crystal; symmetry; system; method; n at 589 nm including e–h interaction; measured
BaCl3Cs; P4/mbm, tetragonal; on the lattice of CsSrCl3; HSE06+BSE; 1.816; -
wurtzite AlN; P63mc; -0.75% biaxial strain in the (11-20) plane; HSE06+BSE; 2.204; unstrained AlN (P63mc): refractive index 2.2
BrCd2ClF4Rb2; I4mm, tetragonal; at 1 GPa; HSE06+BSE; 1.736; -
barium aluminate; C2, monoclinic; -3.6% uniaxial strain along [001]; HSE06+BSE; 1.796; unstrained BaAl2O4 (P63): refractive index 1.683 (at 589 nm)
O16Sc7Sr4Y; Pm, monoclinic; at 8 GPa; HSE06+BSE; 2.115; -
Ba3Ga3Ge2O14Sb; P321, trigonal; -; HSE06+BSE; 1.909; -
I4InK2Na; P2/m, monoclinic; +1.5% uniaxial strain along [010]; HSE06+BSE; 2.320; -
CsCl-type cesium bromide; Pm-3m, cubic; -; G0W0+BSE; 1.790; refractive index 1.662 (single crystal)